First-principles data

Calculations on KNaPb2Br6 in R3 with BEEF-vdW yield a hole effective mass mh* harmonically averaged over directions of 0.669 m₀.
With r²SCAN+D3(BJ), we obtain for Zr2S4Br3Cl in P1 an atomic volume of 25.8 Å³/atom.